First-principles data

Within HSE06, a C dangling bond (backed by three C) near the interface of SiO2 on diamond(111) (0.9 Å into the diamond from interface 2) (remark: one site in one model; this method failed its lab check on Si and SiC) is found to have a vertical level above valence band of diamond (charge +1 to 0) of 0.46 eV, an E(q = 0, geometry of q = +1) − E(q = 0, relaxed geometry) of 0.46 eV and a ΔQ (+1/0) of 0.7 amu^½ Å.